[r2SCAN] Au2SnBi (space group Pmmn), (001) surface, 7.8 Å film: electronic density of states near the Fermi level (within about 0.2 eV) = 0.370 states/eV per atom
[r²SCAN-L] TiBi4 (space group C2/c): electronic density of states near the Fermi level (within about 0.2 eV) = 0.671 states/eV per atom
[PBEsol] CaPdAlSi2 (space group I-4m2), (100) surface, 6.1 Å film (remark: doubtful): electronic density of states near the Fermi level (within about 0.2 eV) = 0.497 states/eV per atom
[r2SCAN] Ag2Cu5 (space group R-3m), (11-20) slab, 6.7 Å film (remark: doubtful): electronic density of states near the Fermi level (within about 0.2 eV) = 0.320 states/eV per atom